DFT (r2SCAN) gives MgCa2SrF8 (space group P2/m) a total (electronic + ionic) dielectric constant of 11.5.
DFT (r2SCAN) predicts that chalcopyrite SnBeP2 has a total (electronic + ionic) dielectric constant of 11.8.
DFT (r2SCAN) gives β-K2SO4-type cesium selenate a total (electronic + ionic) dielectric constant of 7.0.
r2SCAN+U and HSE06 gives HgV2P4O14 (space group P-1) a total (electronic + ionic) dielectric constant of 8.1.